Calculations on Au3HO8Se2 (C2/m) with DFT (r2SCAN) yield a ΔEf of -0.45 eV per atom.

With DFT (r2SCAN), we obtain for B4MgN4O (P3m1) a B0 of 318 GPa.

Calculations on Al6Mn6NbSi8 (I4/mmm) (u: 6.6, double counting: fixed, bands: pbesol, kelvin: 600) with PBEsol+DMFT at 600 K with U = 6.6 eV and a fixed double counting, paramagnetic yield a DMFT bandgap Eg in the PM phase of 0.0 eV, a DMFT mass enhancement of 1.23, a DMFT electronic specific heat coefficient per formula unit of 5.2 mJ/(mol K²), a maximum persistent local moment μ_loc (one Cartesian component, paramagnetic DMFT) of 0.11 μ_B and a maximum root-mean-square z component of the instantaneous local moment in DMFT of 1.77 μ_B.

Calculations on perovskite neodymium orthochromite with r2SCAN+U (remark: 4f moments left out) yield a maximum on-site magnetic moment of 2.38 μ_B, a volume magnetization μ0M of 0.00 T and an energy advantage of parallel spin alignment over the best alternative arrangement of -46 meV per magnetic atom. In experiments on NdCrO3 (Pnma), the ordered moment is 2.6 μB (orthorhombic perovskite, for Cr, neutron diffraction).